triclinic InSeO4H(011) slab (P-1) | DFT-r2SCAN | surface energy: 0.39 J/m2
Li2Sr2Mg15 (R-3m), (12-32) surface | DFT-r2SCAN | surface energy: 0.73 J/m2
monoclinic Fe13Ge2(110) slab (C2/m) | DFT-r2SCAN | surface energy: 2.27 J/m2
orthorhombic PdNa2Se2(001) slab (Cmc2_1) | r²SCAN+rVV10 | surface energy: 0.34 J/m2
Y3ScO6 (R-3), (21-31) surface | r²SCAN+rVV10 | surface energy: 1.55 J/m2
Ag2CdSnSeS3 (Cm), (11-2) surface | r²SCAN+rVV10 | surface energy: 0.55 J/m2
312 MAX phase SnTi3C2(10-12) slab | DFT-r2SCAN | surface energy: 1.98 J/m2
tetragonal ZnNd2BaO5(102) slab (I4/mcm) | DFT-r2SCAN | surface energy: 1.12 J/m2
monoclinic SbNS2F6(10-1) slab (C2/m) | r²SCAN+rVV10 | surface energy: 0.20 J/m2
orthorhombic MnCrAs2(011) slab (Pmn2_1) | DFT-r2SCAN | surface energy: 0.92 J/m2
MnNiSn (F-43m), (331) surface | DFT-r2SCAN | surface energy: 1.34 J/m2
tungsten aluminum boride MAB phase(170) slab | DFT-r2SCAN | surface energy: 2.17 J/m2
orthorhombic GaZnAgTe3(301) slab (C222_1) | DFT-r2SCAN | surface energy: 0.33 J/m2
orthorhombic V4SiC2(001) slab (Cmcm) | DFT-r2SCAN | surface energy: 2.61 J/m2
SrZnOSe (P63mc), (20-21) surface | r²SCAN+rVV10 | surface energy: 0.81 J/m2
orthorhombic In2IrPr(130) slab (Cmcm) | DFT-r2SCAN | surface energy: 0.98 J/m2
Mg6GaGe2 (P-62m), (10-11) surface | r²SCAN+rVV10 | surface energy: 0.93 J/m2
alpha-cesium chloride(111) slab (Pm-3m) | DFT-r2SCAN | surface energy: 0.22 J/m2
orthorhombic Pt2UCaGe2(121) slab (Imm2) | DFT-r2SCAN | surface energy: 1.15 J/m2
cubic HgRb2AsBr6(221) slab (Fm-3m) | r²SCAN+rVV10 (remark: perhaps lowered by a distortion) | surface energy: 0.16 J/m2
tetragonal In2La4O(001) slab (I4/mmm) | DFT-PBEsol | surface energy: 0.61 J/m2
Sc4O5 (I4/m), (001) surface | DFT-r2SCAN | surface energy: 1.10 J/m2
chalcopyrite SnBeP2(101) slab | DFT-r2SCAN | surface energy: 0.97 J/m2
HgSiN2 (Pna21), (110) surface | DFT-r2SCAN (remark: may be polar) | surface energy: 1.38 J/m2